r2SCAN+U gives AgMnF3 (Pnma, orthorhombic) a magnetic moment of 0.0 μB per atom.

HSE06 predicts that SiP2H2 (Fdd2, orthorhombic) has a calculated E_g (direct) of 2.36 eV.

HSE06 predicts that LiBC (F-43m) has a ΔH_f of 0.2 eV atom⁻¹.

PBE predicts that KZn4Sb3 (P-6m2) has a magnetic moment of 0.0 μB per atom.